First-principles data

GW (G0W0 from r²SCAN) run on Cd(OH)F in Pnma, start: r²SCAN finished: calculated band gap E_g = 4.8 eV